* BeCl2 [P-3m1]: rev-vdW-DF2 Voigt–Reuss–Hill shear modulus 16.03 GPa, polycrystalline Young's modulus (Hill) 41.78 GPa, structural energy difference relative to the Ibam form 228.2 meV atom⁻¹, ν_VRH 0.303
* ordered GaTe0.5Se0.5 [P-6m2, hexagonal], under 4 GPa: DFT (LDA) V/N 24 Å^3/atom
* ScAlO3 [R32, rhombohedral], -1% biaxial strain parallel to (0001): DFT (PBE) lattice parameter a 5.060 Å, lattice parameter c 13.81 Å, mass per unit volume 3.901 g/cm^3, average nearest-neighbor distance 1.963 Å, shortest O nearest-neighbour distance 1.913 Å, longest O–X distance (X = first-shell neighbor) 2.019 Å; vs measured: unstrained ScAlO3 (perovskite, Pnma): density 4.28 g/cm³
* HfZrCN [P4/mmm, tetragonal]: PET-MAD-S 1.6 (machine-learned potential) (remark: without LO-TO splitting) highest phonon wavenumber at q = 0 (without LO–TO splitting) 497 1/cm